Within DFT (PBE), L12 Cu₃Pt (ε_biax = +1.5% in the (111) plane) (remark: without LO-TO splitting) is found to have an ω_max(Γ) of 217 1/cm.
Within DFT (PBEsol), β-sodium azide ([0001] axis strained uniaxially by +1%) (remark: doubtful; without LO-TO splitting) is found to have an ω_max(Γ) of 2180 1/cm.
ordered In₀.₂₅Ga₀.₇₅P in No. 115 was studied in GFN1-xTB (tight binding), where its volume equals 23.1 Å3/atom.
Within DFT (PBE), Ru2CuNi in P3m1 (on the lattice of Ru2IrNi) is found to have a near-Fermi-level density of states (DOS, window half-width ≈ 0.2 eV) of 1.151 states/eV per atom and a mean magnitude of the group velocity on the Fermi surface of 3.008 10⁵ m/s.